First-principles data

clean (001) face of TiSi2 in the C54 structure, surface Ti atom (bonded to 8 Si, and to Cl of the adsorbate; 0.1 Å above the adsorbate-free surface's top heavy atom; one of 2 alike) beside reacted Cl2 (split into 2 × Cl (on Ti)), coverage 0.64 per nm² / r²SCAN ΔSCF on r²SCAN+rVV10 geometries (remark: its lab check passed, but had no case like this; the thin slab distorts; the surface is metastable, as it has a lower form; other products may be lower) / Ti 2p3/2 chemical shift referenced to the substrate's own Ti 2p3/2 line: 0.95 eV / Ti 2p3/2 XPS shift due to initial-state effects, measured from the substrate's own peak: 1.25 eV / final-state relaxation term in BE(Ti 2p3/2) − BE(substrate Ti 2p3/2): -0.30 eV
clean (100) surface of TiN, surface Ti atom (bonded to 5 N, and to O of the adsorbate; 0.1 Å below the adsorbate-free surface's top heavy atom; one of 2 alike) beside intact adsorbed CF3COOH, coverage 0.86 per nm² / r²SCAN ΔSCF on r²SCAN+rVV10 geometries (remark: its lab check passed, but had no case like this; at best metastable, as a reacted form is lower) / Ti 2p3/2 chemical shift referenced to the substrate's own Ti 2p3/2 line: 0.07 eV / Ti 2p3/2 XPS shift due to initial-state effects, measured from the substrate's own peak: 0.15 eV / final-state relaxation term in BE(Ti 2p3/2) − BE(substrate Ti 2p3/2): -0.08 eV